* BeZn2Te3 (space group Imm2), (1 0 0) surface, 10.4 Å thin film: DFT-LDA (remark: doubtful: it includes the strain energy of another functional's geometry) surface formation energy 0.45 J m-2
* VMn2Zn (space group P4/mmm), (1 1 0) surface, 8.2 Å thin film: GGA-PBEsol (remark: doubtful) surface formation energy 2.46 J m-2
* CaLa4Zn5 (space group P4/mmm), (110) surface, 5.2 Å film: vdW-DF2 (remark: doubtful: it includes the strain energy of another functional's geometry) surface formation energy 0.71 J m-2
* Ga2Al3As3Sb2 (space group Imm2), (0 1 0) surface, 8.3 Å thin film: r2SCAN+rVV10+SOC (remark: doubtful: it includes the strain energy of another functional's geometry) surface formation energy 0.79 J m-2